First-principles data

The reaction Ru(dmbd)(CO)3 → Ru(dmbd)(CO)2* + CO* (Ru(dmbd)(CO)3 = tricarbonyl(2,3-dimethylbutadiene)ruthenium) at a full inhibitor layer of acetic acid (bound by AcOH → C2H3O2* + ½ H2; 5.6 per nm²), less one molecule per cell, on TiN(100) (clean surface) (1.78 nm² supercell, gas pressure 10 Pa) was studied in transition-state theory on rev-vdW-DF2//r²SCAN+rVV10 (remark: not checked against measurements; its electronic state is in doubt; no saddle was found; the products lie above the transition state; with estimated vibrations), where its log10 of the forward rate per site in s⁻¹, ignoring the reverse reaction (250 °C) equals -6.4.
The reaction MoCl5 → MoCl4* + Cl* at a full inhibitor layer of C6H6 (bound by C6H6 → C6H5* + ½ H2; 2.6 per nm²), less one molecule per cell, on bare Mo(110) (1.54 nm² cell, gas at 10 Pa) was studied in transition-state theory on r²SCAN+rVV10 (remark: not checked against measurements; no saddle was found; the products lie above the transition state; with estimated vibrations), where its log10 of the forward rate per site in s⁻¹, ignoring the reverse reaction (400 °C) equals 4.1.